Computed values

Within r2SCAN molecular dynamics, a primary knock-on antimony atom in antimony tritelluride (tetradymite structure, bonded to 6 Te, 140-atom cell at 0 K, at r2SCAN+rVV10's lattice, kicked along [-0.49 -0.51 1 -0.26], 24° from pointing at a bonded neighbour, on a line that passes 1.3 Å from the Te atom 2.9 Å ahead) is found to have a greatest distance of the primary recoil atom from its original site for an initial kinetic energy of 6.91 eV of 1.59 Å, a greatest distance of the primary recoil atom from its original site for an initial kinetic energy of 9.95 eV of 2.06 Å, a greatest distance of the primary recoil atom from its original site for an initial kinetic energy of 11.9 eV of 3.09 Å, a greatest distance of the primary recoil atom from its original site for an initial kinetic energy of 13.1 eV of 4.76 Å and a greatest distance of the primary recoil atom from its original site for an initial kinetic energy of 14.3 eV of 4.60 Å.